| Formula | Case | Functional | Remark | Binding energy (positive if bound) relative to 2 separate atoms of interstitial H 8.1 Å into the GaAs (Fermi level at the CBM of GaAs) [eV] |
|---|---|---|---|---|
| arsenic vacancy with 2 added hydrogen atoms near the interface of Al2O3 on Ga-terminated GaAs(001) | 1.7 Å into the GaAs from interface 1, the upper cation-terminated (001) face of GaAs against Al2O3 | r2SCAN | one site in one model; the defect moves or rebonds away from this site; includes a wider rearrangement of the stack; not checked against measurements | 4.00 |